Calculated properties

## Hg3BeSe4 (P-43m), (310) surface
DFT (r2SCAN) results
remark: perhaps lowered by a distortion
γ_surf: 0.2 J/m²